Computed values

With r2SCAN+rVV10, we obtain for Cs4CdSb2Cl12 [R-3m, No. 166] a principal EFG component Vzz at the Cd site of -0.72 ×10²¹ V/m², an EFG asymmetry parameter η at the Cd site of 0.00, a principal EFG component Vzz at the Sb site of -7.56 ×10²¹ V/m², an EFG asymmetry parameter η at the Sb site of 0.00, an absolute value of the nuclear quadrupole coupling constant of antimony of 99.3 MHz and a highest zero-field quadrupole resonance frequency of the Sb nuclei of 29.8 MHz.
Calculations on RbBi(SCN)4 [P21212, No. 18] with r2SCAN yield a linear pressure coefficient of Eg of -144 meV/GPa, a theoretical hydrostatic deformation potential of the gap (dE_g/dlnV) of 1.67 eV, a theoretical volume deformation potential of the minimum direct band gap of 1.26 eV and an incompressibility K of 11.6 GPa.
With r2SCAN+rVV10 shifted to the HSE06 gap, we obtain for Ba8P5I [I-4] a refractive index n (λ → ∞) of 2.79, an ion-clamped dielectric constant of 7.77, a 589 nm refractive index of 3.55, an optical birefringence (λ → ∞) of 0.056, an optical anisotropy Δn (589 nm) of 0.009 and a photon energy at which the direct absorption coefficient reaches 1 μm⁻¹ of 1.84 eV.
With r2SCAN+U, we obtain for Ag2NiGaF7 weberite a ⟨μ_spin(Ni)⟩ including induced moments of 2 μ_B.
Calculations on SnP4O11 [Cmce, No. 64] with HSE06 yield a theoretical direct band gap of 5.83 eV, a theoretical band gap in the presence of spin-orbit coupling of 5.80 eV and a theoretical direct band gap with SOC of 5.80 eV.
Calculations on Mg2ZrRh4Ge [P4/mmm, No. 123] with r2SCAN yield a CIE L* of 78, a CIELAB a* (+ red, − green) of 0.00, a color parameter b* of 3 and a CIELAB chroma of 3.
With r2SCAN, we obtain for NaBaP3O9·3H2O [P-1, No. 2] a principal EFG component Vzz at the Na site of -0.32 ×10²¹ V/m², an EFG asymmetry parameter η at the Na site of 0.16, an absolute value of the nuclear quadrupole coupling constant of sodium of 0.800 MHz, a highest zero-field quadrupole resonance frequency of the Na nuclei of 0.402 MHz, a principal EFG component Vzz at the Ba site of -3.79 ×10²¹ V/m² and an EFG asymmetry parameter η at the Ba site of 0.40.
Calculations on Y3Cu7Zn2 [R-3m, No. 166] with r2SCAN yield a bare conduction-electron plasma energy Ep of 4.09 eV, a minimum principal-axis bare plasma energy ħω_p,min of 3.78 eV, an energy of the lowest plasmon mode of 12.20 eV, a localized surface plasmon resonance quality factor −ε1/ε2 at 633 nm of 0.97, a solar absorptivity of the opaque material of 31 % and a visible light transmission (VLT) through a 10 nm film of 34 %.